Hg4SeS3 in P-43m was studied in GGA-PBE, where its energy of mixing from HgS and HgSe in the F-43m structure equals 3.909 meV/atom.
Hg4Se3S in P-43m was studied in GGA-PBE, where its energy of mixing from HgS and HgSe in the F-43m structure equals 3.585 meV/atom.